Calculated properties

DFT-r2SCAN gives MgZnBr₄ in Cmcm, #63 an E_form of -1.3 eV/atom.
DFT-PBEsol predicts that Ti₅InGaC₃ in R3m, #160 has an E_form of -0.8 eV/atom.
DFT-r2SCAN gives CaRh₂O₄ in Pnma, #62 an E_form of -1.7 eV/atom.
DFT-r2SCAN gives ThCoGe3 in I4mm an E_form of -0.5 eV/atom.